Relaxed structures from a DFT study of the etch step (*Ge)(*Si)Si(OH)2 + H2O(g) + H2O(g) → (*Si)Si(OH)3 + *GeH + H2O(g) (H2O breaking the Si-Ge back bond, with a second H2O as the proton's relay; once the site has reacted with 1 H2O) on Si0.5Ge0.5(100)-(2×1), with one H on each dimer atom

They can include metastable forms, forms that only their symmetry keeps from distorting, and reference structures, such as a clean host or a free molecule. Many lattices were held, and may come from another functional. Learned potentials proposed many of the starting structures, and made any amorphous part.

A slab (28 Ge, 28 H, 3 O and 28 Si atoms), relaxed in r2SCAN+rVV10 with the first 32 atoms held:
87
Lattice="11.0667 0 0 0 11.0667 0 0 0 27.5" pbc="T T F"
H 3.598 0.842 6.015
H 9.121 0.841 6.005
H 4.704 1.916 6.021
H 10.257 1.954 6.036
H 0.807 3.582 6.037
H 6.372 3.599 6.017
H 1.93 4.685 6.029
H 7.483 4.721 6.046
H 9.133 6.326 6.044
H 3.584 6.371 6
H 4.724 7.489 6.036
H 10.237 7.505 6.044
H 0.831 9.102 6.049
H 6.342 9.119 6.042
H 1.928 10.234 6.017
H 7.467 10.225 6.018
Ge 2.767 0 6.959
Ge 8.3 0 6.959
Si 0 2.767 6.959
Ge 5.533 2.767 6.959
Ge 2.767 5.533 6.959
Si 8.3 5.533 6.959
Si 0 8.3 6.959
Si 5.533 8.3 6.959
Si 1.383 1.383 8.343
Ge 6.917 1.383 8.343
Si 4.15 4.15 8.343
Ge 9.683 4.15 8.343
Si 1.383 6.917 8.343
Si 6.917 6.917 8.343
Ge 4.15 9.683 8.343
Ge 9.683 9.683 8.343
Si 2.732 2.808 9.67
Si 0.02 5.525 9.725
Ge 5.532 5.538 9.728
Ge 2.762 8.278 9.742
Si 8.265 8.276 9.696
Si 5.55 11.046 9.697
Ge 11.064 0.048 9.761
Ge 8.336 2.751 9.794
Ge 4.122 1.365 10.978
Si 1.395 9.695 11.049
Si 1.377 4.145 11.109
Si 6.928 4.168 11.077
Ge 9.596 6.857 11.084
Ge 6.912 9.668 11.125
Si 9.721 1.408 11.232
Ge 4.185 6.942 11.236
Ge 5.579 2.725 12.35
Ge 0.001 8.306 12.362
Si 2.758 11.056 12.354
Si 8.163 5.503 12.525
Si 0.057 2.793 12.551
Ge 2.736 5.505 12.6
Si 5.558 8.366 12.636
Ge 8.341 11.029 12.598
Si 1.456 1.311 13.801
Ge 4.185 3.984 13.834
Si 4.08 9.797 13.838
Ge 6.854 1.379 13.93
Ge 9.662 4.208 13.889
Ge 1.316 6.993 13.945
Si 9.831 9.648 13.881
Si 6.943 6.974 13.971
H 5.259 4.71 14.664
Si 4.991 0.456 15.124
Ge 3.253 2.165 15.133
Si 10.55 6.057 15.14
Ge 8.889 7.853 15.111
Ge 2.26 8.912 15.129
Si 0.52 10.636 15.054
Ge 8.32 2.748 15.3
Si 5.762 6.783 16.014
H 9.259 1.8 16.08
O 4.172 6.392 16.128
H 3.968 5.458 16.242
H 7.526 3.568 16.332
O 5.774 8.384 16.387
H 0.163 11.04 16.445
H 5.316 0.078 16.528
H 10.873 5.679 16.549
H 2.828 2.575 16.563
H 8.543 8.218 16.573
H 2.628 8.637 16.605
H 5.026 8.691 16.911
O 6.512 5.83 17.115
H 7.47 5.875 17.175

A slab (28 Ge, 30 H, 4 O and 28 Si atoms), relaxed in r2SCAN+rVV10 with the first 32 atoms held:
90
Lattice="11.0667 0 0 0 11.0667 0 0 0 27.5" pbc="T T F"
H 3.598 0.842 6.015
H 9.121 0.841 6.005
H 4.704 1.916 6.021
H 10.257 1.954 6.036
H 0.807 3.582 6.037
H 6.372 3.599 6.017
H 1.93 4.685 6.029
H 7.483 4.721 6.046
H 9.133 6.326 6.044
H 3.584 6.371 6
H 4.724 7.489 6.036
H 10.237 7.505 6.044
H 0.831 9.102 6.049
H 6.342 9.119 6.042
H 1.928 10.234 6.017
H 7.467 10.225 6.018
Ge 2.767 0 6.959
Ge 8.3 0 6.959
Si 0 2.767 6.959
Ge 5.533 2.767 6.959
Ge 2.767 5.533 6.959
Si 8.3 5.533 6.959
Si 0 8.3 6.959
Si 5.533 8.3 6.959
Si 1.383 1.383 8.343
Ge 6.917 1.383 8.343
Si 4.15 4.15 8.343
Ge 9.683 4.15 8.343
Si 1.383 6.917 8.343
Si 6.917 6.917 8.343
Ge 4.15 9.683 8.343
Ge 9.683 9.683 8.343
Si 5.54 0.004 9.718
Si 2.744 2.802 9.678
Si 0.043 5.517 9.703
Ge 5.53 5.535 9.728
Ge 2.752 8.278 9.742
Si 8.266 8.277 9.688
Ge 11.062 0.049 9.763
Ge 8.332 2.738 9.792
Ge 4.154 1.424 11.047
Ge 9.649 6.868 11.032
Si 1.374 4.131 11.099
Si 6.928 4.159 11.07
Si 1.393 9.7 11.056
Ge 6.906 9.667 11.118
Si 9.716 1.402 11.239
Ge 4.146 6.912 11.231
Si 2.763 11.063 12.347
Si 8.252 5.486 12.418
Ge 11.048 8.322 12.374
Si 0.064 2.788 12.549
Ge 5.563 2.849 12.48
Ge 2.696 5.477 12.618
Si 5.537 8.337 12.594
Ge 8.314 11.035 12.599
Si 1.456 1.296 13.799
Si 6.977 6.888 13.805
Si 4.076 9.783 13.821
Ge 9.677 4.212 13.891
Ge 1.268 6.978 13.946
Si 9.765 9.621 13.901
Ge 6.854 1.397 13.959
Ge 4.16 4.122 14.033
Si 0.49 10.617 15.048
Si 4.987 0.444 15.117
Ge 8.789 7.796 15.114
Ge 2.227 8.901 15.107
Ge 3.236 2.158 15.166
Si 5.537 5.684 15.214
Si 10.513 6.058 15.181
Ge 8.545 2.55 15.274
H 9.632 1.473 15.51
H 4.619 7.706 15.69
O 4.665 6.814 16.057
O 6.303 4.785 16.383
H 5.32 0.001 16.506
H 8.324 8.173 16.542
H 0.193 11 16.458
H 2.756 2.379 16.612
H 10.79 5.697 16.595
H 2.92 5.974 16.612
H 2.617 8.609 16.576
H 8.134 3.034 16.671
O 2.405 5.157 16.669
H 7 5.235 16.874
H 2.918 4.628 17.307
H 5.13 4.046 17.681
O 4.399 3.861 18.296
H 4.402 2.906 18.413

A slab (28 Ge, 30 H, 4 O and 28 Si atoms), relaxed in r2SCAN+rVV10 with the first 32 atoms held:
90
Lattice="11.0667 0 0 0 11.0667 0 0 0 27.5" pbc="T T F"
H 3.598 0.842 6.015
H 9.121 0.841 6.005
H 4.704 1.916 6.021
H 10.257 1.954 6.036
H 0.807 3.582 6.037
H 6.372 3.599 6.017
H 1.93 4.685 6.029
H 7.483 4.721 6.046
H 9.133 6.326 6.044
H 3.584 6.371 6
H 4.724 7.489 6.036
H 10.237 7.505 6.044
H 0.831 9.102 6.049
H 6.342 9.119 6.042
H 1.928 10.234 6.017
H 7.467 10.225 6.018
Ge 2.767 0 6.959
Ge 8.3 0 6.959
Si 0 2.767 6.959
Ge 5.533 2.767 6.959
Ge 2.767 5.533 6.959
Si 8.3 5.533 6.959
Si 0 8.3 6.959
Si 5.533 8.3 6.959
Si 1.383 1.383 8.343
Ge 6.917 1.383 8.343
Si 4.15 4.15 8.343
Ge 9.683 4.15 8.343
Si 1.383 6.917 8.343
Si 6.917 6.917 8.343
Ge 4.15 9.683 8.343
Ge 9.683 9.683 8.343
Si 5.54 0.002 9.722
Si 2.745 2.802 9.676
Si 0.04 5.517 9.707
Ge 5.529 5.537 9.728
Ge 2.755 8.276 9.741
Si 8.265 8.277 9.689
Ge 11.063 0.047 9.76
Ge 8.333 2.737 9.79
Ge 9.64 6.866 11.039
Ge 4.155 1.43 11.05
Si 1.38 4.131 11.097
Si 6.938 4.167 11.064
Si 1.396 9.701 11.051
Ge 6.897 9.654 11.124
Si 9.713 1.397 11.234
Ge 4.153 6.919 11.234
Si 2.765 11.064 12.347
Si 8.227 5.503 12.436
Ge 11.048 8.324 12.366
Si 0.067 2.779 12.534
Ge 5.577 2.86 12.474
Ge 2.714 5.473 12.615
Si 5.552 8.317 12.621
Ge 8.315 11.02 12.591
Si 1.443 1.285 13.794
Si 4.067 9.772 13.818
Ge 6.851 1.386 13.943
Ge 9.678 4.207 13.863
Si 6.907 6.815 13.877
Ge 1.281 6.982 13.928
Si 9.762 9.607 13.901
Ge 4.214 4.153 14.038
Si 0.49 10.599 15.045
Si 4.968 0.454 15.099
Ge 3.225 2.182 15.128
Si 10.517 6.056 15.147
Ge 8.766 7.783 15.101
Ge 2.236 8.891 15.116
Ge 8.566 2.521 15.238
H 9.653 1.444 15.465
Si 5.449 5.676 15.474
H 5.069 7.883 15.677
O 4.751 7.064 16.073
H 7.501 5.179 16.236
H 5.307 0.045 16.503
O 6.591 4.976 16.478
H 10.854 5.667 16.55
H 0.187 10.99 16.453
H 2.765 2.419 16.584
H 8.375 8.166 16.55
H 2.6 8.61 16.589
H 8.191 2.988 16.66
O 4.103 4.931 16.929
H 4.466 4.132 17.402
H 6.222 3.332 17.503
H 4.01 5.647 17.571
H 5.382 2.037 17.651
O 5.469 2.94 17.98

A slab (28 Ge, 30 H, 4 O and 28 Si atoms), relaxed in r2SCAN+rVV10 with the first 32 atoms held:
90
Lattice="11.0667 0 0 0 11.0667 0 0 0 27.5" pbc="T T F"
H 3.598 0.842 6.015
H 9.121 0.841 6.005
H 4.704 1.916 6.021
H 10.257 1.954 6.036
H 0.807 3.582 6.037
H 6.372 3.599 6.017
H 1.93 4.685 6.029
H 7.483 4.721 6.046
H 9.133 6.326 6.044
H 3.584 6.371 6
H 4.724 7.489 6.036
H 10.237 7.505 6.044
H 0.831 9.102 6.049
H 6.342 9.119 6.042
H 1.928 10.234 6.017
H 7.467 10.225 6.018
Ge 2.767 0 6.959
Ge 8.3 0 6.959
Si 0 2.767 6.959
Ge 5.533 2.767 6.959
Ge 2.767 5.533 6.959
Si 8.3 5.533 6.959
Si 0 8.3 6.959
Si 5.533 8.3 6.959
Si 1.383 1.383 8.343
Ge 6.917 1.383 8.343
Si 4.15 4.15 8.343
Ge 9.683 4.15 8.343
Si 1.383 6.917 8.343
Si 6.917 6.917 8.343
Ge 4.15 9.683 8.343
Ge 9.683 9.683 8.343
Si 2.738 2.805 9.669
Si 0.025 5.523 9.724
Ge 5.534 5.536 9.729
Ge 2.764 8.275 9.743
Si 8.262 8.28 9.694
Si 5.548 11.048 9.698
Ge 11.062 0.048 9.761
Ge 8.332 2.751 9.796
Ge 4.128 1.369 10.986
Si 1.398 9.697 11.045
Si 1.389 4.145 11.105
Si 6.918 4.158 11.086
Ge 9.593 6.855 11.074
Ge 6.909 9.671 11.127
Si 9.717 1.41 11.232
Ge 4.182 6.933 11.239
Ge 11.058 8.312 12.348
Ge 5.556 2.74 12.383
Si 2.759 11.058 12.352
Si 0.067 2.794 12.536
Si 8.164 5.5 12.516
Ge 2.744 5.493 12.613
Si 5.549 8.37 12.633
Ge 8.322 11.045 12.604
Si 1.464 1.32 13.795
Si 4.09 9.814 13.839
Ge 4.175 3.994 13.9
Ge 9.676 4.21 13.871
Ge 1.312 6.997 13.919
Si 9.825 9.657 13.868
Ge 6.838 1.389 13.961
Si 6.938 6.97 13.959
H 5.29 4.703 14.678
Si 0.513 10.647 15.042
Si 10.56 6.057 15.131
Ge 8.892 7.848 15.084
Ge 2.248 8.928 15.091
Si 4.982 0.46 15.165
Ge 3.238 2.164 15.171
Ge 8.434 2.666 15.279
H 9.455 1.654 15.847
O 4.14 6.323 15.995
Si 5.738 6.683 15.978
H 3.603 7.03 16.378
H 0.173 11.027 16.443
H 5.315 0.018 16.545
H 7.844 3.388 16.502
H 10.879 5.688 16.542
H 2.713 2.528 16.574
O 5.736 8.192 16.637
H 8.549 8.233 16.554
H 2.613 8.612 16.57
H 7.361 5.315 16.774
H 6.588 8.605 16.812
O 6.456 5.58 16.974
O 5.446 2.921 17.335
H 5.657 3.869 17.283
H 4.726 2.864 17.969

A slab (28 Ge, 30 H, 4 O and 28 Si atoms), relaxed in r2SCAN+rVV10 with the first 32 atoms held:
90
Lattice="11.0667 0 0 0 11.0667 0 0 0 27.5" pbc="T T F"
H 3.598 0.842 6.015
H 9.121 0.841 6.005
H 4.704 1.916 6.021
H 10.257 1.954 6.036
H 0.807 3.582 6.037
H 6.372 3.599 6.017
H 1.93 4.685 6.029
H 7.483 4.721 6.046
H 9.133 6.326 6.044
H 3.584 6.371 6
H 4.724 7.489 6.036
H 10.237 7.505 6.044
H 0.831 9.102 6.049
H 6.342 9.119 6.042
H 1.928 10.234 6.017
H 7.467 10.225 6.018
Ge 2.767 0 6.959
Ge 8.3 0 6.959
Si 0 2.767 6.959
Ge 5.533 2.767 6.959
Ge 2.767 5.533 6.959
Si 8.3 5.533 6.959
Si 0 8.3 6.959
Si 5.533 8.3 6.959
Si 1.383 1.383 8.343
Ge 6.917 1.383 8.343
Si 4.15 4.15 8.343
Ge 9.683 4.15 8.343
Si 1.383 6.917 8.343
Si 6.917 6.917 8.343
Ge 4.15 9.683 8.343
Ge 9.683 9.683 8.343
Si 2.744 2.801 9.674
Si 0.039 5.518 9.706
Ge 5.527 5.54 9.727
Ge 2.754 8.279 9.747
Si 8.265 8.278 9.689
Si 5.543 11.063 9.716
Ge -0.001 0.044 9.763
Ge 8.334 2.739 9.792
Ge 4.146 1.41 11.035
Ge 9.642 6.871 11.039
Si 1.379 4.133 11.094
Si 6.931 4.165 11.064
Si 1.399 9.704 11.065
Ge 6.899 9.655 11.125
Si 9.717 1.397 11.235
Ge 4.156 6.922 11.238
Ge 5.571 2.825 12.445
Si 8.227 5.506 12.43
Ge 11.053 8.319 12.375
Si 2.774 11.062 12.367
Si 0.075 2.777 12.537
Ge 2.712 5.473 12.608
Si 5.538 8.34 12.627
Ge 8.325 11.016 12.594
Si 1.458 1.299 13.813
Ge 9.684 4.216 13.849
Ge 6.838 1.368 13.934
Si 6.962 6.891 13.862
Ge 1.298 6.991 13.942
Si 9.777 9.615 13.91
Si 4.074 9.778 13.851
Ge 4.208 4.112 13.991
Si 4.981 0.448 15.139
Si 10.521 6.058 15.139
Ge 8.796 7.801 15.138
Ge 2.252 8.898 15.141
Si 0.501 10.608 15.054
Ge 3.249 2.184 15.161
Ge 8.508 2.579 15.22
Si 5.48 5.706 15.257
H 9.561 1.551 15.688
O 4.466 6.822 15.859
H 6.892 4.331 16.428
H 3.711 6.486 16.415
H 5.336 0.037 16.529
H 10.836 5.645 16.544
H 0.166 11.012 16.451
H 2.802 2.502 16.607
H 8.004 3.172 16.567
O 6.2 4.995 16.579
H 8.385 8.165 16.581
H 2.591 8.624 16.616
H 1.814 5.336 17.052
O 2.593 5.771 17.414
H 5.144 4.429 17.931
H 3.117 5.084 17.89
O 4.427 4.141 18.532
H 4.706 4.413 19.412

A slab (28 Ge, 30 H, 4 O and 28 Si atoms), relaxed in r2SCAN+rVV10 with the first 32 atoms held:
90
Lattice="11.0667 0 0 0 11.0667 0 0 0 27.5" pbc="T T F"
H 3.598 0.842 6.015
H 9.121 0.841 6.005
H 4.704 1.916 6.021
H 10.257 1.954 6.036
H 0.807 3.582 6.037
H 6.372 3.599 6.017
H 1.93 4.685 6.029
H 7.483 4.721 6.046
H 9.133 6.326 6.044
H 3.584 6.371 6
H 4.724 7.489 6.036
H 10.237 7.505 6.044
H 0.831 9.102 6.049
H 6.342 9.119 6.042
H 1.928 10.234 6.017
H 7.467 10.225 6.018
Ge 2.767 0 6.959
Ge 8.3 0 6.959
Si 0 2.767 6.959
Ge 5.533 2.767 6.959
Ge 2.767 5.533 6.959
Si 8.3 5.533 6.959
Si 0 8.3 6.959
Si 5.533 8.3 6.959
Si 1.383 1.383 8.343
Ge 6.917 1.383 8.343
Si 4.15 4.15 8.343
Ge 9.683 4.15 8.343
Si 1.383 6.917 8.343
Si 6.917 6.917 8.343
Ge 4.15 9.683 8.343
Ge 9.683 9.683 8.343
Si 5.542 0 9.715
Si 2.745 2.801 9.676
Si 0.041 5.517 9.705
Ge 5.527 5.539 9.727
Ge 2.753 8.279 9.745
Si 8.266 8.278 9.69
Ge 11.064 0.046 9.764
Ge 8.333 2.738 9.792
Ge 4.149 1.412 11.039
Ge 9.646 6.867 11.037
Si 1.376 4.13 11.096
Si 6.931 4.165 11.065
Si 1.398 9.704 11.062
Ge 6.903 9.664 11.121
Si 9.715 1.398 11.238
Ge 4.157 6.924 11.236
Si 8.237 5.499 12.428
Ge 11.052 8.321 12.374
Si 2.775 11.057 12.362
Si 0.065 2.783 12.542
Ge 5.576 2.824 12.453
Ge 2.708 5.476 12.604
Si 5.54 8.35 12.615
Ge 8.316 11.027 12.603
Si 1.449 1.289 13.8
Si 6.967 6.899 13.832
Si 4.075 9.777 13.849
Ge 9.668 4.204 13.871
Ge 1.298 6.991 13.938
Si 9.777 9.62 13.908
Ge 6.852 1.39 13.96
Ge 4.197 4.112 13.988
Si 4.984 0.45 15.132
Ge 3.238 2.174 15.141
Si 10.525 6.054 15.137
Ge 8.799 7.797 15.127
Ge 2.257 8.891 15.138
Si 0.506 10.601 15.057
Si 5.495 5.702 15.208
Ge 8.535 2.558 15.272
H 9.622 1.485 15.523
O 4.54 6.838 15.876
O 6.289 4.822 16.388
H 5.314 0.045 16.531
H 10.849 5.661 16.547
H 3.821 6.501 16.478
H 0.184 11.004 16.457
H 2.76 2.476 16.584
H 8.372 8.151 16.571
H 2.599 8.608 16.613
H 8.121 3.059 16.664
H 7.011 5.276 16.838
H 1.934 5.396 17.172
O 2.77 5.733 17.509
H 5.23 4.038 17.674
H 3.265 4.962 17.872
H 4.365 2.903 18.26
O 4.544 3.845 18.341

A slab (28 Ge, 30 H, 4 O and 28 Si atoms), relaxed in r2SCAN+rVV10 with the first 32 atoms held:
90
Lattice="11.0667 0 0 0 11.0667 0 0 0 27.5" pbc="T T F"
H 3.598 0.842 6.015
H 9.121 0.841 6.005
H 4.704 1.916 6.021
H 10.257 1.954 6.036
H 0.807 3.582 6.037
H 6.372 3.599 6.017
H 1.93 4.685 6.029
H 7.483 4.721 6.046
H 9.133 6.326 6.044
H 3.584 6.371 6
H 4.724 7.489 6.036
H 10.237 7.505 6.044
H 0.831 9.102 6.049
H 6.342 9.119 6.042
H 1.928 10.234 6.017
H 7.467 10.225 6.018
Ge 2.767 0 6.959
Ge 8.3 0 6.959
Si 0 2.767 6.959
Ge 5.533 2.767 6.959
Ge 2.767 5.533 6.959
Si 8.3 5.533 6.959
Si 0 8.3 6.959
Si 5.533 8.3 6.959
Si 1.383 1.383 8.343
Ge 6.917 1.383 8.343
Si 4.15 4.15 8.343
Ge 9.683 4.15 8.343
Si 1.383 6.917 8.343
Si 6.917 6.917 8.343
Ge 4.15 9.683 8.343
Ge 9.683 9.683 8.343
Si 2.744 2.8 9.676
Si 0.04 5.517 9.704
Ge 5.529 5.537 9.728
Ge 2.754 8.278 9.744
Si 8.266 8.277 9.69
Si 5.543 11.064 9.714
Ge 11.064 0.047 9.765
Ge 8.334 2.74 9.792
Ge 4.149 1.41 11.036
Ge 9.644 6.866 11.037
Si 1.372 4.128 11.096
Si 6.934 4.165 11.068
Si 1.398 9.703 11.06
Ge 6.902 9.662 11.122
Si 9.715 1.4 11.239
Ge 4.154 6.921 11.234
Si 8.236 5.501 12.436
Ge 11.047 8.325 12.37
Si 2.773 11.057 12.362
Si 0.061 2.787 12.549
Ge 5.577 2.821 12.45
Ge 2.707 5.471 12.601
Si 5.538 8.342 12.613
Ge 8.316 11.029 12.6
Si 1.449 1.292 13.802
Si 6.962 6.9 13.839
Si 4.078 9.774 13.845
Ge 9.659 4.201 13.889
Ge 1.287 6.985 13.931
Si 9.773 9.623 13.906
Ge 6.856 1.393 13.959
Ge 4.214 4.126 13.981
Si 4.996 0.441 15.131
Ge 3.259 2.167 15.119
Si 10.502 6.072 15.134
Ge 8.78 7.814 15.13
Ge 2.252 8.888 15.124
Si 0.504 10.602 15.055
Si 5.552 5.673 15.245
Ge 8.531 2.551 15.288
H 9.621 1.467 15.488
O 4.521 6.763 15.916
O 6.465 4.906 16.362
H 3.741 6.371 16.352
H 5.316 0.039 16.532
H 0.19 10.997 16.46
H 2.794 2.471 16.577
H 10.828 5.7 16.555
H 8.368 8.176 16.573
H 2.593 8.592 16.602
H 8.13 3.025 16.687
H 2.454 4.367 16.67
H 5.97 4.569 17.141
O 2.517 5.21 17.149
H 1.615 5.563 17.147
H 3.979 4.627 18.288
O 4.814 4.151 18.433
H 5.102 4.391 19.318

A slab (28 Ge, 30 H, 4 O and 28 Si atoms), relaxed in r2SCAN+rVV10 with the first 32 atoms held:
90
Lattice="11.0667 0 0 0 11.0667 0 0 0 27.5" pbc="T T F"
H 3.598 0.842 6.015
H 9.121 0.841 6.005
H 4.704 1.916 6.021
H 10.257 1.954 6.036
H 0.807 3.582 6.037
H 6.372 3.599 6.017
H 1.93 4.685 6.029
H 7.483 4.721 6.046
H 9.133 6.326 6.044
H 3.584 6.371 6
H 4.724 7.489 6.036
H 10.237 7.505 6.044
H 0.831 9.102 6.049
H 6.342 9.119 6.042
H 1.928 10.234 6.017
H 7.467 10.225 6.018
Ge 2.767 0 6.959
Ge 8.3 0 6.959
Si 0 2.767 6.959
Ge 5.533 2.767 6.959
Ge 2.767 5.533 6.959
Si 8.3 5.533 6.959
Si 0 8.3 6.959
Si 5.533 8.3 6.959
Si 1.383 1.383 8.343
Ge 6.917 1.383 8.343
Si 4.15 4.15 8.343
Ge 9.683 4.15 8.343
Si 1.383 6.917 8.343
Si 6.917 6.917 8.343
Ge 4.15 9.683 8.343
Ge 9.683 9.683 8.343
Si 5.542 0 9.715
Si 2.744 2.801 9.676
Si 0.041 5.517 9.704
Ge 5.528 5.539 9.728
Ge 2.753 8.279 9.744
Si 8.265 8.279 9.69
Ge 11.064 0.046 9.764
Ge 8.333 2.738 9.792
Ge 4.148 1.413 11.038
Ge 9.646 6.868 11.035
Si 1.375 4.13 11.095
Si 6.931 4.164 11.065
Si 1.398 9.703 11.061
Ge 6.901 9.664 11.121
Si 9.714 1.397 11.238
Ge 4.155 6.922 11.236
Si 8.236 5.5 12.425
Ge 11.05 8.322 12.374
Si 2.774 11.058 12.361
Si 0.064 2.782 12.541
Ge 5.574 2.826 12.454
Ge 2.706 5.475 12.605
Si 5.538 8.35 12.614
Ge 8.315 11.026 12.603
Si 1.446 1.288 13.798
Si 6.966 6.899 13.829
Si 4.074 9.777 13.848
Ge 9.667 4.205 13.867
Ge 1.296 6.99 13.937
Si 9.774 9.619 13.909
Ge 6.85 1.391 13.959
Ge 4.194 4.113 13.99
Si 4.984 0.448 15.132
Ge 3.237 2.17 15.137
Si 10.525 6.051 15.137
Ge 8.797 7.794 15.124
Ge 2.256 8.891 15.136
Si 0.505 10.6 15.056
Si 5.495 5.705 15.207
Ge 8.533 2.559 15.267
H 9.622 1.488 15.519
O 4.543 6.843 15.874
O 6.293 4.827 16.385
H 5.313 0.043 16.53
H 10.853 5.657 16.545
H 3.835 6.515 16.494
H 0.182 11.005 16.456
H 2.752 2.474 16.579
H 8.368 8.148 16.569
H 2.598 8.609 16.61
H 8.119 3.06 16.659
H 7.032 5.272 16.817
H 1.951 5.445 17.218
O 2.796 5.766 17.549
H 5.234 4.036 17.665
H 3.286 4.982 17.891
H 4.333 2.895 18.181
O 4.54 3.825 18.319

A slab (28 Ge, 28 H, 3 O and 28 Si atoms), relaxed in r2SCAN+rVV10 with the first 32 atoms held:
87
Lattice="11.0667 0 0 0 11.0667 0 0 0 27.5" pbc="T T F"
H 3.598 0.842 6.015
H 9.121 0.841 6.005
H 4.704 1.916 6.021
H 10.257 1.954 6.036
H 0.807 3.582 6.037
H 6.372 3.599 6.017
H 1.93 4.685 6.029
H 7.483 4.721 6.046
H 9.133 6.326 6.044
H 3.584 6.371 6
H 4.724 7.489 6.036
H 10.237 7.505 6.044
H 0.831 9.102 6.049
H 6.342 9.119 6.042
H 1.928 10.234 6.017
H 7.467 10.225 6.018
Ge 2.767 0 6.959
Ge 8.3 0 6.959
Si 0 2.767 6.959
Ge 5.533 2.767 6.959
Ge 2.767 5.533 6.959
Si 8.3 5.533 6.959
Si 0 8.3 6.959
Si 5.533 8.3 6.959
Si 1.383 1.383 8.343
Ge 6.917 1.383 8.343
Si 4.15 4.15 8.343
Ge 9.683 4.15 8.343
Si 1.383 6.917 8.343
Si 6.917 6.917 8.343
Ge 4.15 9.683 8.343
Ge 9.683 9.683 8.343
Si 2.732 2.807 9.671
Si 0.025 5.522 9.726
Ge 5.534 5.536 9.729
Ge 2.763 8.277 9.744
Si 8.264 8.276 9.693
Si 5.548 11.047 9.696
Ge 11.064 0.049 9.762
Ge 8.334 2.752 9.795
Ge 4.121 1.365 10.979
Si 1.395 9.696 11.049
Si 1.386 4.147 11.117
Si 6.922 4.162 11.082
Ge 9.594 6.853 11.076
Ge 6.909 9.666 11.12
Si 9.723 1.413 11.232
Ge 4.182 6.934 11.24
Ge 5.555 2.736 12.36
Ge 11.059 8.307 12.353
Si 2.757 11.058 12.356
Si 8.16 5.505 12.521
Si 0.062 2.796 12.557
Ge 2.748 5.497 12.621
Si 5.554 8.365 12.631
Ge 8.338 11.031 12.586
Si 1.464 1.315 13.809
Si 4.079 9.794 13.838
Ge 6.834 1.366 13.914
Ge 4.191 3.988 13.889
Ge 9.663 4.22 13.894
Ge 1.302 6.989 13.93
Si 9.823 9.649 13.871
Si 6.937 6.973 13.964
H 5.314 4.675 14.684
Si 0.507 10.641 15.049
Si 4.99 0.441 15.136
Ge 8.881 7.853 15.1
Ge 2.24 8.919 15.103
Ge 3.255 2.159 15.164
Si 10.547 6.066 15.155
Ge 8.357 2.687 15.265
O 4.128 6.368 15.861
H 9.32 1.723 15.995
Si 5.733 6.702 15.98
H 7.606 3.413 16.409
H 3.59 6.959 16.404
H 0.153 11.029 16.445
H 5.348 0.038 16.524
H 2.819 2.542 16.593
H 10.879 5.696 16.561
O 5.709 8.216 16.625
H 8.542 8.254 16.561
H 2.602 8.617 16.583
H 6.834 4.884 16.761
O 6.53 5.756 17.042
H 6.548 8.55 16.957
